CoPTe (P21/c), (0 1 0) surface, 5.8 Å thick film
functional: mBEEF
EA: 4.85 eV

SiN2 (Pa-3), (1 1 0) surface, 9.4 Å thick film
functional: PBEsol
EA: 5.00 eV

HgZnSeTe (Pmn21), (100) surface, 6.4 Å film
functional: HSE06
EA: 3.78 eV

K2Ti2O5 (C2/m), (0 1 0) surface, 7.5 Å thick film
functional: HSE06
EA: 1.10 eV

LiO2 (Pbca), (0 0 1) surface, 11.0 Å thick film
functional: vdW-DF3-opt1
EA: 4.72 eV

BiF2Cl (Cmcm), (0 0 1) surface, 14.3 Å thick film
functional: optB86b-vdW
EA: 4.85 eV

AcFBrI, S_F defect in a sheet, substitution level 1/9
functional: SOGGA
EA: 5.70 eV

ordered Cd0.4Zn0.6S0.2Te0.8 (R3m), (11-20) surface, 6.5 Å thick film
functional: r2SCAN+rVV10
EA: 3.54 eV

GaBNP (P3m1), (11-20) surface, 6.4 Å thick film
functional: r2SCAN+D4
EA: 3.67 eV

ZrTi2Sn2Se10, isolated sheet
functional: N12
EA: 5.13 eV

GaSe2 (P-1), isolated sheet, 2 layers thick
functional: LDA
EA: 4.39 eV

SiSSe (P21/c), isolated sheet, 3 layers thick
functional: HSE06+D3
remark: doubtful: the cell may not be fully relaxed
EA: 2.97 eV

Ba2PdPH (P21/m), (010) surface, 4.4 Å film
functional: r2SCAN
EA: 1.13 eV

ordered InSe0.75S0.25, isolated sheet
functional: PBEsol+D3
remark: doubtful
EA: 4.32 eV

ordered In0.75Ga0.25P0.25As0.75 (P3m1), (11-20) surface, 6.3 Å thick film
functional: PBEsol+D3(BJ)
EA: 4.22 eV

YWN3 (Ama2), (010) surface, 21.7 Å film
functional: PBEsol
EA: 3.56 eV